{"formula": "Sn2V", "sg": "I4/mcm, no. 140", "xc": "r2SCAN meta-GGA", "unscreened plasma frequency [eV]": 3.15, "r.m.s. Fermi speed [×10⁵ m/s]": 5.11, "λ × ρ0 [×10⁻¹⁶ Ω m²]": 27.7}
{"formula": "F4O4Pd2RaSr3", "sg": "P4mm, no. 99", "xc": "r2SCAN meta-GGA", "average volume of radium atoms by Bader partitioning [Å^3]": 25.9, "average volume of strontium atoms by Bader partitioning [Å^3]": 16.0, "average volume of palladium atoms by Bader partitioning [Å^3]": 19.0, "average volume of oxygen atoms by Bader partitioning [Å^3]": 12.5, "average volume of fluorine atoms by Bader partitioning [Å^3]": 14.9}
{"formula": "Ba3Ga2O8Sn", "sg": "P-3m1, no. 164", "xc": "r2SCAN meta-GGA", "K0 [GPa]": 105}
{"formula": "Sc3Zr3CuTe2", "sg": "P-62m", "xc": "r2SCAN meta-GGA", "electronic density of states N(EF) with SO coupling [per eV per atom]": 0.62}